First-principles data

According to rev-vdW-DF2, the Pt(111) surface reaction cyclo[CH2CH2CH2CHCHCH]* → 1,3-cyclohexadiene* + H* (chd: 1,3-cyclohexadiene) (remark: this method missed its lab check) has an activation barrier from the adsorbed reactant of 0.82 eV.
According to ωB97X-D3(BJ), gas-phase ligand exchange between SnH3(CH3) and SiH4 to form SnH4 and SiH3CH3 has an activation entropy at 298 K and 1 bar (from separated reactants, singlet path) of -141.7 J/(mol K) and a zero-point contribution to the activation enthalpy (from separated reactants, singlet path) of 7.2 kJ/mol.
According to PBE0-D3(BJ) on r2SCAN+rVV10 geometries, the reaction Ti-O + NH3 → Ti-NH2 + H-O of one molecule with one Ti-O bond in SrTiO3 glass (at a representative 1.78 Å Ti–O bond, attacked Ti coordinated by 4 O, leaving O by 1 Ti and 3 Sr at 99°, 108° and 133° to the bond) (remark: barely checked against measurements; a learned potential made the glass; other bonds change too; probably about 0.2 eV too low, to judge by coupled cluster on molecules; the search is unsure in glasses with a metal; includes the molecule's move from another atom, where it may react more easily; the attacked bond doesn't fully break) has an activation barrier (from the molecule's lowest state beside the bond) of 1.58 eV.
According to ωB97M-V/SMD//B3LYP-D4, the aqueous cleavage of the Ta-N bond of TaO(OH)2-NHTaO(OH)2 (a cluster model of the oxidised surface of a nitride of Ta) by HF with H3O⁺ (3 further explicit waters, etchant at 1 mol/L, its parts already together, a path on which the metal first binds the new group) (remark: this method missed its lab check; includes the metal's uptake of water; the metal may hold too few waters; forms with a further bridge, which can be much lower, were left out) has an electronic energy of the reactant complex relative to the separated reactants of -221.2 kJ/mol.
According to rev-vdW-DF2//r2SCAN+rVV10, the reaction O-H* + SnH4 → O-SnH3* + H2 (first ligand exchange) on hydroxylated rutile SnO2(110) with 4.7 terminal OH and 4.7 μ-OH per nm² (in-plane supercell area 1.29 nm²) (remark: not checked against measurements; sensitive to the slab's thickness) has an adsorption energy before reaction (negative if bound) of -0.25 eV, a reaction energy (from the separated reactants to the separated products) of -0.19 eV, a reaction energy (from the separated reactants to the separated products, at the best site found) of -0.26 eV, a reaction energy (from the separated reactants to the adsorbed products, before desorption) of -0.27 eV and a desorption energy of the gaseous product of 0.07 eV.
At the HSE06-D3(BJ) on r2SCAN+rVV10 geometries level, a free-standing 1H-WS2 monolayer with one top-face S monovacancy and a single B atom on the sheet (at the top of the permeation barrier) (remark: bonds of the sheet break open) shows a net spin moment of 1 μB and a theoretical gap between the filled and empty levels at Γ (in a periodic sheet of 80 atoms) of 1.17 eV.
According to rev-vdW-DF2, the surface reaction between WF6* and Si(CH3)3* giving WF5* and SiF(CH3)3* on tungsten (110) (remark: this method missed its lab check; an adsorbed state has a lower form, perhaps behind a barrier; the path may rise further; a lower path, on which other bonds change too, may exist; only an estimate, as no saddle converged; further bonds break past the saddle) has an activation barrier from the separately adsorbed reactants of 0.65 eV.
According to transition-state theory on PBEsol with r2SCAN+rVV10's prefactor, Pt adatom at a close-packed Al(100) step (remark: the same calculation in r2SCAN+rVV10 missed its lab check on barriers; the prefactor is assumed, and may be tenfold off; only a scale, as the barrier is under 3 kT) has a rate per path of hopping on the terrace (25 °C) of 8.4e+11 s⁻¹, a rate per path of hopping on the terrace (100 °C) of 1.1e+12 s⁻¹, a rate per path of hopping on the terrace (250 °C) of 1.5e+12 s⁻¹ and a rate per path of hopping on the terrace (400 °C) of 1.8e+12 s⁻¹.
At the r2SCAN ΔSCF on r2SCAN+rVV10 geometries level, a C atom (in C4H13N2Si; bonded to 3 H and N; one of 4 alike) of the adsorbed product of the step O-H* + SiH(NMe2)3 → O-SiH(NMe2)2* + HNMe2 on amorphous SiO2 surface with OH at an areal density of 4.1 nm⁻² (at a coverage of 0.69/nm²) (remark: not checked against measurements; one small patch, and a learned potential made the glass; the surface is metastable, as it has a lower form; the product may have lower forms) shows a core-level C 1s binding-energy shift (relative to C bonded to 3 H and N in gaseous SiH(NMe2)3) of 0.17 eV.
According to rev-vdW-DF2, the band of the N-H stretch of hydrogen-bonded NH bonded to two Si (one mode per cell) at the reacting site after the step Ru(dmbd)(CO)3 → Ru(dmbd)(CO)2* + CO (dmbd = 2,3-dimethylbutadiene) on β-Si3N4(0001) with 6.0 NH2/nm² and 6.0 NH/nm² (1.5 nm² per periodic cell) (remark: not checked against measurements; the product may have lower forms) has an infrared intensity (per cell, field normal to the surface) of 4.0 km/mol.
At the r2SCAN on HSE06 geometries level, Sr on Hf's site next to Ta on Hf's site in HfZrO4 [Pc] (polar orthorhombic phase, Hf and Zr in alternate (001) planes, charge 0, spin 1/2, about C1 symmetry, nucleus: Hf with 7 O at 2.03 to 2.26 Å, 2.08 Å from the atom with the most spin) (remark: this charge is never the stable one) shows a net spin on the atom (in its Voronoi cell) of -0.013 electrons.
According to DD-PBE0 on HSE06 geometries, the N(O)-Cl(O) complex in m-zirconium oxide (charge +3, spin 1/2, on the O site with 3 Zr at a mean 2.09 Å and the O site with 3 Zr at a mean 2.09 Å, about C1 symmetry, nucleus: O with 1 N at 1.37 Å and 3 Zr at 2.26 to 2.29 Å, 1.37 Å from the atom with the most spin) has an isotropic ¹⁷O hyperfine coupling a of -12.5 MHz, an axial ¹⁷O hyperfine coupling b (A∥ = a + 2b) of -24.3 MHz, a quadrupole coupling eQVzz/h of ¹⁷O of -11.0 MHz and a net spin on the atom (in its Voronoi cell) of 0.135 electrons.